SnMgRb2F6 (Fm-3m, no. 225) | r2SCAN | mean Bader charge (Rb) 0.90 e | mean Bader charge (Mg) 1.79 e | mean Bader charge (Sn) 1.65 e | mean Bader charge (F) -0.87 e
L21 Co2MnAs | r2SCAN | colour CIELAB (L*) 75 | colour CIELAB (a*) -4 | colour CIELAB (b*) -6 | colour CIELAB (C*) 8